DFT results

compound, symmetry, system, functional, remark, result
Ti2Au2Al3Ga, Fmmm, -, MS0, doubtful: it includes the strain energy of another functional's geometry, TiAuAl₂–TiAuGa₂ mixing energy (P4/mmm endmembers as reference) -2.640 meV atom⁻¹
CoCu3, C2/m, "(010) surface, 6.1 Å film", DFT (PBEsol), -, density of states within about 0.2 eV of the Fermi energy 0.843 states/eV per atom; spin polarization P close to the Fermi level -60.20 %; maximum site-projected spin moment 1.708 μ_B
K₂In₂AsP, #2, -, DFT (PBEsol), doubtful: it relaxed to a cell whose proportions differ from the given one's by over 8%, ΔE_f -0.40 eV/atom
Al3B3P4As2, Cm, -, r2SCAN+D3(BJ)+SOC, -, calculated largest E_g near the Fermi energy 0.787 eV; calculated energy gap between occupied and unoccupied states 0.787 eV